Simulation summary

VPdPt in Pmmn by DFT-LDA (remark: doubtful: it includes the strain energy of another functional's geometry) → energy relative to the Pmmm ordering 1.621 meV atom⁻¹
W2Mo4AlGa in No. 2, P-1-ordered by HSE (remark: doubtful: it includes the strain energy of another functional's geometry) → energy relative to the Pmmm ordering -0.777 meV atom⁻¹
VZnHgGa in No. 38 by vdW-DF-cx (remark: doubtful: it includes the strain energy of another functional's geometry) → energy relative to the Pmmm ordering 2.544 meV atom⁻¹
TiV3Mn4 in Fmmm by MS-B86bl (remark: doubtful: it includes the strain energy of another functional's geometry) → energy relative to the Pmmm ordering 2.494 meV atom⁻¹
Ta4VW in No. 99 by GAM (remark: doubtful) → energy relative to the Pmmm ordering 0.514 meV atom⁻¹
MgHfZnCd in No. 139 by SG4 (remark: doubtful: it includes the strain energy of another functional's geometry) → energy relative to the Pmmm ordering -21.09 meV atom⁻¹